Sb2O3 (space group Fdd2) (on the lattice of Au2O3) was studied in DFT-PBE, where its Sb-site bond length averaged over the 4 nearest neighbours equals 2.173 Å.
GaSb4As5 (space group Cm) was studied in DFT-r2SCAN, where its Sb-site bond length averaged over the 4 nearest neighbours equals 2.984 Å.
CdSbTe3 (space group C2/m) was studied in PBE+D3(BJ), where its Sb-site bond length averaged over the 4 nearest neighbours equals 2.779 Å.
Na2SnCSbO7 (space group P21/m) was studied in DFT-PBEsol, where its Sb-site bond length averaged over the 4 nearest neighbours equals 1.963 Å.